r2SCAN gives the (112) surface plane of AlPd₂Li in I4/mmm a surface energy of 1.28 J/m².
r2SCAN gives the (100) surface plane of GaMn₂Li₂Te₅ in P2₁ a surface energy of 0.32 J/m².
r2SCAN+U gives the (111) surface of Fe3AlO6 in Ia-3 a surface energy of 1.02 J/m².
r2SCAN+rVV10 predicts that the (321) surface plane of silicon tetrafluoride (SiF₄) in I4̄3m has a surface energy of 0.12 J/m².
r2SCAN gives the (010) surface plane of TiK₂As₂ in Ibam a surface energy of 0.21 J/m².
r2SCAN predicts that the (112̄1) surface plane of Ta₃Zr₃Si₂B in P6̄2m has a surface energy of 2.38 J/m².
r2SCAN predicts that the (113) surface of Mn2CoSi in P4/nmm has a surface energy of 1.89 J/m².
r2SCAN predicts that the (130) surface plane of Ti₄GeN₂ in Cmcm has a surface energy of 1.57 J/m².
r2SCAN gives the (221̄) surface plane of Fe₆Ca₅O₁₄ in Cm a surface energy of 1.02 J/m².
r2SCAN predicts that the (110) surface plane of Pd₆FeTm in Fm3̄m has a surface energy of 1.67 J/m².
r2SCAN gives the (010) surface plane of TmB₁₂C₂ in Immm a surface energy of 1.75 J/m².
r2SCAN predicts that the (111) surface plane of half-Heusler InLiGe has a surface energy of 0.71 J/m².
r2SCAN gives the (112̄1) surface plane of Nb₃ScB₈ in P6/mmm a surface energy of 2.51 J/m².
r2SCAN gives the (111) surface of Ti2B2O7 in C2/m a surface energy of 0.58 J/m².
r2SCAN+rVV10 predicts that the (101) surface plane of PbSrAs₂ in I4̄2d has a surface energy of 0.28 J/m².
r2SCAN predicts that the (110) surface plane of cubic lithium sulfide has a surface energy of 0.53 J/m².
r2SCAN gives the (110) surface plane of Fe₂Mn₃SiC in Fd3̄m a surface energy of 2.13 J/m².
r2SCAN predicts that the (10-10) surface of SrAl12O19 in P63/mmc has a surface energy of 2.03 J/m².
r2SCAN predicts that the (11-20) surface of Fe5Co2 in R-3m has a surface energy of 2.66 J/m².
r2SCAN+U predicts that the (120) surface plane of orthorhombic calcium manganite has a surface energy of 1.57 J/m².
r2SCAN predicts that the (1-12) surface of LuMg(NO3)5 in P1 (remark: may be polar) has a surface energy of 0.29 J/m².
r2SCAN gives the (001) surface plane of PbMgBa in P4/nmm a surface energy of 0.29 J/m².
r2SCAN predicts that the (011) surface of V6InSn in Amm2 has a surface energy of 1.62 J/m².
r2SCAN+rVV10 gives the (112̄0) surface plane of indium hydroxide (In(OH)₃) in R3̄ a surface energy of 0.95 J/m².